Computed values

- ZrNb2C3 (P-3m1, no. 164): linear response in PBEsol dimensionless e-ph coupling constant 0.64
- Nd2Zn5Ge3 (P4mm, no. 99): linear response in r²SCAN dimensionless e-ph coupling constant 0.64
- LiMo3N4 (R3m): linear response in r²SCAN dimensionless e-ph coupling constant 0.62
- TiVAl4B12 (P6mm, no. 183): linear response in r²SCAN dimensionless e-ph coupling constant 0.57
- TiAlB4 (P6/mmm): linear response in r²SCAN dimensionless e-ph coupling constant 0.31
- Mg3B4H2 (P-3m1, no. 164), spin-orbit: if heavy: linear response in r²SCAN dimensionless e-ph coupling constant 0.72
- ScPtSi (Pnma): linear response in r²SCAN dimensionless e-ph coupling constant 0.40
- BaC (C2/m, no. 12): linear response in r²SCAN dimensionless e-ph coupling constant 0.27
- TiNb4MoSn2 (P-4m2): linear response in r²SCAN dimensionless e-ph coupling constant 1.82
- Na2LiMgB6C6 (R3, no. 146): linear response in r²SCAN dimensionless e-ph coupling constant 0.91
- NaC6 (Immm), spin-orbit: if heavy: linear response in r²SCAN dimensionless e-ph coupling constant 0.82
- Sc3ZrN4 (Pm-3m, no. 221), spin-orbit: if heavy: linear response in r²SCAN dimensionless e-ph coupling constant 0.27
- NbTcSi (P-62m), spin-orbit: if heavy: linear response in r²SCAN dimensionless e-ph coupling constant 0.96
- V6GaAs (F4_132, no. 210): linear response in r²SCAN dimensionless e-ph coupling constant 1.22
- Ca4Ta3NbN8 (R-3m): linear response in r²SCAN dimensionless e-ph coupling constant 1.41
- Tb3Al (P6_3/mmc, no. 194): linear response in r²SCAN dimensionless e-ph coupling constant 0.95
- ZrTiN2 (R-3m), spin-orbit: if heavy: linear response in r²SCAN dimensionless e-ph coupling constant 0.81
- ordered Na0.5Li0.5C6 (Immm, no. 71), spin-orbit: if heavy: linear response in r²SCAN dimensionless e-ph coupling constant 0.41
- Sc3AsSe2 (Immm, no. 71): linear response in r²SCAN dimensionless e-ph coupling constant 0.37
- TmMgGa (P-62m, no. 189): linear response in r²SCAN dimensionless e-ph coupling constant 0.09
- CaZn2 (P6_3/mmc, no. 194): linear response in r²SCAN dimensionless e-ph coupling constant 0.42
- Hf6CO (P-31c, no. 163): linear response in r²SCAN dimensionless e-ph coupling constant 0.15
- Ti4Nb2GaAlH2 (C2), spin-orbit: if heavy: linear response in r²SCAN dimensionless e-ph coupling constant 0.53
- antiperovskite Sc3InN (Pm-3m): linear response in r²SCAN dimensionless e-ph coupling constant 0.17